Computed values

With HISS, we obtain for one H sitting in an O vacancy of amorphous In-Zn oxide having In:Zn = 5:1 (averaged over sites) (remark: a learned potential made the glass; not checked against measurements; leaves out levels buried in the valence band, so may be too shallow; some of its traps are shallow in r2SCAN, and may ionise in a larger cell) an E_KS − E_CBM for the filled defect level, q = -1 of -0.99 eV.
Calculations on interstitial H in amorphous In-Ga-Zn oxide (In:Ga:Zn = 2:1:1) (mean over sites) with HSE (remark: a learned potential made the glass; not checked against measurements; leaves out levels buried in the valence band, so may be too shallow; some of its traps are shallow in r2SCAN, and may ionise in a larger cell) yield a filled Kohn-Sham defect level relative to the conduction band minimum (charge -1, as a hydroxyl beside two trapped electrons) of -0.78 eV.